crystal, case, theory, remark, result
reaction cyclo[C(C(C)(CH))CHCHCCHCH]* → CHCHC(C(C)(CH))CHCHC* on Ru(10-11), -, harmonic transition-state theory on r²SCAN+rVV10//rev-vdW-DF2, the same calculation in rev-vdW-DF2 missed its lab check on barriers, log10 of the forward rate constant in s⁻¹ (200 °C) 2.4; log10 of the forward rate constant in s⁻¹ (300 °C) 4.3; log10 of the forward rate constant in s⁻¹ (400 °C) 5.7; log10 of the backward rate constant in s⁻¹ (300 °C) -0.6
the reaction Ti(NH2)F3* → TiF3* + NH2* on N/Ti-terminated TiN(100), -, harmonic transition-state theory on optB88-vdW//rev-vdW-DF2, the same calculation in rev-vdW-DF2 missed its lab check on barriers, "log10 of the forward rate constant in s⁻¹ (200 °C) -6.1; log10 of the forward rate constant in s⁻¹ (300 °C) -2.6; log10 of the forward rate constant in s⁻¹ (400 °C) -0.1; log10 of the backward rate constant in s⁻¹ (300 °C, per site at unit coverages) 11.1"
CH₃N(C)CH₂CN(CH)CH₃(a) → CH₃N(C)CH₂C(a) + CH₃NCH(a) on the nickel (111) surface, -, harmonic transition-state theory on r²SCAN+rVV10//rev-vdW-DF2, the same calculation in rev-vdW-DF2 missed its lab check on barriers, "log10 of the forward rate constant in s⁻¹ (200 °C) 6.6; log10 of the forward rate constant in s⁻¹ (300 °C) 7.7; log10 of the forward rate constant in s⁻¹ (400 °C) 8.5; log10 of the backward rate constant in s⁻¹ (300 °C, per site at unit coverages) 1.1"
"PF* ⟶ F* + P* at the Si-terminated RhSi(011) surface (MnP structure, lattice constants b < a < c)", -, harmonic transition-state theory on rev-vdW-DF2, this method missed its lab check on barriers, "log10 of the forward rate constant in s⁻¹ (200 °C) 8.5; log10 of the forward rate constant in s⁻¹ (300 °C) 9.2; log10 of the forward rate constant in s⁻¹ (400 °C) 9.7; log10 of the backward rate constant in s⁻¹ (300 °C, per site at unit coverages) -1.0"
bond scission in SiCl₂I* yielding SiCl₂* + I* on Si-terminated TiSi(210) (axes chosen so that b < c < a), -, harmonic transition-state theory on RPBE//rev-vdW-DF2, -, "log10 of the forward rate constant in s⁻¹ (200 °C) 11.7; log10 of the forward rate constant in s⁻¹ (300 °C) 12.0; log10 of the forward rate constant in s⁻¹ (400 °C) 12.1; log10 of the backward rate constant in s⁻¹ (300 °C, per site at unit coverages) 13.1"
reaction Si2* → 2 Si* on Si-terminated NbSi2(10-12), -, harmonic transition-state theory on optB88-vdW//rev-vdW-DF2, the same calculation in rev-vdW-DF2 missed its lab check on barriers; the saddle has no imaginary mode on a rigid slab, "log10 of the forward rate constant in s⁻¹ (200 °C) 6.6; log10 of the forward rate constant in s⁻¹ (300 °C) 7.7; log10 of the forward rate constant in s⁻¹ (400 °C) 8.5; log10 of the backward rate constant in s⁻¹ (300 °C, per site at unit coverages) 10.5"
surface reaction CH₂CH₂OH_ads → CH₂CHOH_ads + H_ads on single-crystal Ir(111), -, harmonic transition-state theory on r²SCAN+rVV10//rev-vdW-DF2, the same calculation in rev-vdW-DF2 missed its lab check on barriers, "log10 of the forward rate constant in s⁻¹ (200 °C) 8.1; log10 of the forward rate constant in s⁻¹ (300 °C) 9.1; log10 of the forward rate constant in s⁻¹ (400 °C) 9.8; log10 of the backward rate constant in s⁻¹ (300 °C, per site at unit coverages) 5.7"
Pt(CH₂CHCH₂)(CH₂CCH₂)(a) → Pt(CH₂CHCH₂)(a) + CH₂CCH₂(a) on the platinum (111) surface, -, harmonic transition-state theory on RPBE//rev-vdW-DF2, the saddle has no imaginary mode on a rigid slab, "log10 of the forward rate constant in s⁻¹ (200 °C) 8.6; log10 of the forward rate constant in s⁻¹ (300 °C) 9.4; log10 of the forward rate constant in s⁻¹ (400 °C) 9.9; log10 of the backward rate constant in s⁻¹ (300 °C, per site at unit coverages) 8.6"
the reaction Al(CH3)2ClF* → Al(CH3)ClF* + CH3* on Al-terminated γ-TiAl(110), -, harmonic transition-state theory on RPBE//rev-vdW-DF2, -, "log10 of the forward rate constant in s⁻¹ (200 °C) 0.6; log10 of the forward rate constant in s⁻¹ (300 °C) 2.5; log10 of the forward rate constant in s⁻¹ (400 °C) 3.9; log10 of the backward rate constant in s⁻¹ (300 °C, per site at unit coverages) 3.3"
surface reaction RhCl(PF₃)₂(ads) → RhCl(PF₃)(ads) + PF₃(ads) on C₂H₅-covered Rh(111) (5.1 C₂H₅ per nm²), supercell area of 1.57 nm², harmonic transition-state theory on rev-vdW-DF2, "this method missed its lab check on clean surfaces' barriers; may be too fast, as any rise to the separated fragments isn't counted", "log10 of the forward rate constant in s⁻¹ (200 °C) 10.6; log10 of the forward rate constant in s⁻¹ (300 °C) 11.0; log10 of the forward rate constant in s⁻¹ (400 °C) 11.2; log10 of the reaction probability per collision from the gas (300 °C, if the layer doesn't block it) 0.0"
C₂H₂(a) → 2 CH(a) step on a tetragonal WSi₂(112) slab with Si termination, -, harmonic transition-state theory on RPBE//rev-vdW-DF2, the surface itself rearranges, "log10 of the forward rate constant in s⁻¹ (200 °C) 3.0; log10 of the forward rate constant in s⁻¹ (300 °C) 4.8; log10 of the forward rate constant in s⁻¹ (400 °C) 6.1; log10 of the backward rate constant in s⁻¹ (300 °C, per site at unit coverages) -1.4; log10 of the reaction probability per collision from the gas (300 °C) -0.1"
surface reaction W(C₂H₅)Cl₄_ads → W(C₂H₄)Cl₄_ads + H_ads on single-crystal W(110), -, harmonic transition-state theory on r²SCAN+rVV10//rev-vdW-DF2, the same calculation in rev-vdW-DF2 missed its lab check on barriers, "log10 of the forward rate constant in s⁻¹ (200 °C) 6.1; log10 of the forward rate constant in s⁻¹ (300 °C) 7.2; log10 of the forward rate constant in s⁻¹ (400 °C) 8.0; log10 of the backward rate constant in s⁻¹ (300 °C, per site at unit coverages) -4.0"
*CH₃F → *CH₃ + *F on the Al/Rh-terminated RhAl(110) facet, -, harmonic transition-state theory on optB88-vdW//rev-vdW-DF2, the same calculation in rev-vdW-DF2 missed its lab check on barriers, "log10 of the forward rate constant in s⁻¹ (200 °C) 6.7; log10 of the forward rate constant in s⁻¹ (300 °C) 7.9; log10 of the forward rate constant in s⁻¹ (400 °C) 8.8; log10 of the backward rate constant in s⁻¹ (300 °C, per site at unit coverages) -2.2; log10 of the reaction probability per collision from the gas (300 °C) -4.2"
the reaction SiF2* → SiF* + F* on Si-terminated tetragonal MoSi2(112), -, harmonic transition-state theory on rev-vdW-DF2, this method missed its lab check on barriers; the surface itself rearranges, "log10 of the forward rate constant in s⁻¹ (200 °C) 5.9; log10 of the forward rate constant in s⁻¹ (300 °C) 7.0; log10 of the forward rate constant in s⁻¹ (400 °C) 7.8; log10 of the backward rate constant in s⁻¹ (300 °C, per site at unit coverages) 5.7; log10 of the reaction probability per collision from the gas (300 °C) 0.0"
reaction CH₃CC* + O* → CH₂CC* + OH* on the Cu(111) surface, -, harmonic transition-state theory on RPBE//rev-vdW-DF2, -, "log10 of the forward rate constant in s⁻¹ (200 °C, per site at unit coverages) 6.6; log10 of the forward rate constant in s⁻¹ (300 °C, per site at unit coverages) 7.5; log10 of the forward rate constant in s⁻¹ (400 °C, per site at unit coverages) 8.2; log10 of the backward rate constant in s⁻¹ (300 °C, per site at unit coverages) 11.7"
"COOH* dissociation into CO₂* + H* on ScSi(010) (Sc/Si termination, c < a < b setting)", -, harmonic transition-state theory on optB88-vdW//rev-vdW-DF2, the same calculation in rev-vdW-DF2 missed its lab check on barriers; the program warned about an electronic state, "log10 of the forward rate constant in s⁻¹ (200 °C) 4.5; log10 of the forward rate constant in s⁻¹ (300 °C) 5.9; log10 of the forward rate constant in s⁻¹ (400 °C) 6.9; log10 of the backward rate constant in s⁻¹ (300 °C, per site at unit coverages) -6.4"
cleavage of a bond to Cl in SiClN(C(CH₃)(NCH₃))(CH₃)* forming SiN(C(CH₃)(NCH₃))(CH₃)* and Cl* on CsCl-type RuSi(110) terminated by a mixed Ru/Si layer, -, harmonic transition-state theory on RPBE//rev-vdW-DF2, the surface itself rearranges, log10 of the forward rate constant in s⁻¹ (200 °C) 2.2; log10 of the forward rate constant in s⁻¹ (300 °C) 4.0; log10 of the forward rate constant in s⁻¹ (400 °C) 5.4
surface reaction MoO₂_ads → MoO_ads + O_ads on single-crystal Mo(110), -, harmonic transition-state theory on RPBE//rev-vdW-DF2, the saddle has no imaginary mode on a rigid slab; an earlier saddle may be higher, "log10 of the forward rate constant in s⁻¹ (200 °C) 11.8; log10 of the forward rate constant in s⁻¹ (300 °C) 11.9; log10 of the forward rate constant in s⁻¹ (400 °C) 12.0; log10 of the backward rate constant in s⁻¹ (300 °C, per site at unit coverages) 11.1"
surface reaction CCHCH₂O_ads → CCHCHO_ads + H_ads on single-crystal Co(0001), -, harmonic transition-state theory on rev-vdW-DF2, this method missed its lab check on barriers, "log10 of the forward rate constant in s⁻¹ (200 °C) 6.9; log10 of the forward rate constant in s⁻¹ (300 °C) 8.1; log10 of the forward rate constant in s⁻¹ (400 °C) 8.9; log10 of the backward rate constant in s⁻¹ (300 °C, per site at unit coverages) 4.4"
"H atom transfer from adsorbed CH₃CH to the Si-terminated C54-TiSi₂(111) surface, leaving CH₃C*", -, harmonic transition-state theory on RPBE//rev-vdW-DF2, -, "log10 of the forward rate constant in s⁻¹ (200 °C) 7.7; log10 of the forward rate constant in s⁻¹ (300 °C) 8.7; log10 of the forward rate constant in s⁻¹ (400 °C) 9.4; log10 of the backward rate constant in s⁻¹ (300 °C, per site at unit coverages) 9.7"
surface decomposition of SiH₃CH₂CHCH₂* to SiH₂CH₂CHCH₂* + H* on the Si termination of NiSi₂(111), -, harmonic transition-state theory on r²SCAN+rVV10//rev-vdW-DF2, the same calculation in rev-vdW-DF2 missed its lab check on barriers, "log10 of the forward rate constant in s⁻¹ (200 °C) 5.5; log10 of the forward rate constant in s⁻¹ (300 °C) 6.6; log10 of the forward rate constant in s⁻¹ (400 °C) 7.4; log10 of the backward rate constant in s⁻¹ (300 °C, per site at unit coverages) 0.0; log10 of the reaction probability per collision from the gas (300 °C) -1.4"
"decomposition HN(CH₃)₂* → CH₃NHCH₂* + H* over Ni-terminated δ-Ni₂Si(100), indexed with b < a < c", -, harmonic transition-state theory on RPBE//rev-vdW-DF2, -, "log10 of the forward rate constant in s⁻¹ (200 °C) 1.4; log10 of the forward rate constant in s⁻¹ (300 °C) 3.3; log10 of the forward rate constant in s⁻¹ (400 °C) 4.6; log10 of the backward rate constant in s⁻¹ (300 °C, per site at unit coverages) 8.6; log10 of the reaction probability per collision from the gas (300 °C) -7.5"
reaction Pt(CH₃)(CO)* → Pt(CH₃)* + CO* on Si-terminated PtSi(011) (axes b < a < c), -, harmonic transition-state theory on RPBE//rev-vdW-DF2, a pose with a barely broken bond is lower, log10 of the forward rate constant in s⁻¹ (200 °C) 1.1; log10 of the forward rate constant in s⁻¹ (300 °C) 3.1; log10 of the forward rate constant in s⁻¹ (400 °C) 4.5
the reaction Sc(acac)2* + H* → Sc(acac)* + Hacac* on Al/Sc-terminated Al3Sc(111), "Hacac: acetylacetone (enol), acac: acetylacetonate", harmonic transition-state theory on rev-vdW-DF2, "this method missed its lab check on barriers; the saddle is only one stage's, and another may be higher; the barrier may be too low, as DFT didn't follow the whole path; DFT didn't follow the whole path; the saddle is mainly another motion than the bond's breaking", "log10 of the forward rate constant in s⁻¹ (200 °C, per site at unit coverages) -16.0; log10 of the forward rate constant in s⁻¹ (300 °C, per site at unit coverages) -10.7; log10 of the forward rate constant in s⁻¹ (400 °C, per site at unit coverages) -7.0; log10 of the backward rate constant in s⁻¹ (300 °C, per site at unit coverages) 5.2"
reaction Zr(CH3)Cp2* → Zr(CH3)(Cp)* + (Cp)* on Si-terminated ZrSi2(021) (axes c < a < b), -, harmonic transition-state theory on rev-vdW-DF2, this method missed its lab check on barriers; DFT didn't follow the whole path; further bonds break past the saddle, "log10 of the forward rate constant in s⁻¹ (200 °C) 6.0; log10 of the forward rate constant in s⁻¹ (300 °C) 7.3; log10 of the forward rate constant in s⁻¹ (400 °C) 8.3; log10 of the backward rate constant in s⁻¹ (300 °C, per site at unit coverages) 4.3"
conversion of adsorbed Mo(NH₂)Cl to adsorbed Mo(HCl)(NH) on Mo/N-terminated β-Mo₂N(001), -, harmonic transition-state theory on rev-vdW-DF2, this method missed its lab check on barriers; the program warned about an electronic state, log10 of the forward rate constant in s⁻¹ (200 °C) -13.1; log10 of the forward rate constant in s⁻¹ (300 °C) -8.3; log10 of the forward rate constant in s⁻¹ (400 °C) -4.9
dissociation of adsorbed AlH(CH₃)₂ into adsorbed AlH(CH₃) and CH₃ on Al-terminated θ-CuAl₂(001) with 2.2 preadsorbed acetylacetonate ligands per nm², "1.83 nm² cell, acac: acetylacetonate", harmonic transition-state theory on RPBE//rev-vdW-DF2, the surface itself rearranges; the layer rearranges into a lower form than its reference; the layer has a lower arrangement that the search missed; counts from the reactant's rearranged layer, log10 of the forward rate constant in s⁻¹ (200 °C) 9.3; log10 of the forward rate constant in s⁻¹ (300 °C) 10.1; log10 of the forward rate constant in s⁻¹ (400 °C) 10.6
surface decomposition of AlBrI₃* to AlI₃* + Br* on the Al termination of Al₃Ti(110), -, harmonic transition-state theory on RPBE//rev-vdW-DF2, -, "log10 of the forward rate constant in s⁻¹ (200 °C) 3.7; log10 of the forward rate constant in s⁻¹ (300 °C) 5.2; log10 of the forward rate constant in s⁻¹ (400 °C) 6.3; log10 of the backward rate constant in s⁻¹ (300 °C, per site at unit coverages) -1.6"
the reaction AlCpCl2* → AlCpCl* + Cl* on Al/Ir-terminated IrAl(110), -, harmonic transition-state theory on r²SCAN+rVV10//rev-vdW-DF2, the same calculation in rev-vdW-DF2 missed its lab check on barriers; the saddle has no imaginary mode on a rigid slab, "log10 of the forward rate constant in s⁻¹ (200 °C) 9.1; log10 of the forward rate constant in s⁻¹ (300 °C) 9.7; log10 of the forward rate constant in s⁻¹ (400 °C) 10.1; log10 of the backward rate constant in s⁻¹ (300 °C, per site at unit coverages) 9.2; log10 of the reaction probability per collision from the gas (300 °C) 0.0"
reaction cyclo[CCHCCHCH]* → CHCCHCHC* on N-terminated ε-TaN(10-11), -, harmonic transition-state theory on rev-vdW-DF2, this method missed its lab check on barriers, log10 of the forward rate constant in s⁻¹ (200 °C) 1.7; log10 of the forward rate constant in s⁻¹ (300 °C) 3.8; log10 of the forward rate constant in s⁻¹ (400 °C) 5.3; log10 of the backward rate constant in s⁻¹ (300 °C) 0.8
SiN(CH₃)₂* → N(CH₃)₂* + Si* on the (101̄2) face of TaSi₂ terminated by Si, -, harmonic transition-state theory on rev-vdW-DF2, this method missed its lab check on barriers, "log10 of the forward rate constant in s⁻¹ (200 °C) 4.5; log10 of the forward rate constant in s⁻¹ (300 °C) 5.9; log10 of the forward rate constant in s⁻¹ (400 °C) 6.9; log10 of the backward rate constant in s⁻¹ (300 °C, per site at unit coverages) 5.8"